{"compound": "ZrO2", "space_group": "P42/nmc", "system": "-3% biaxial strain in the (100) plane", "method": "DFT (PBE)", "calculated smallest direct gap [eV]": 3.950, "measured": "ZrO2 (tetragonal, P42/nmc): smallest direct gap 5.87 eV (film, nanostructure, 5 nm layers in Al2O3 nanolaminate, Al2O3 absorption subtracted, optical transmission and reflection)"}
{"compound": "MgPbSSe", "space_group": "R3m, #160", "system": "-1.6% biaxial strain in the (11-20) plane", "method": "DFT (PBE)", "calculated smallest direct gap [eV]": 1.081}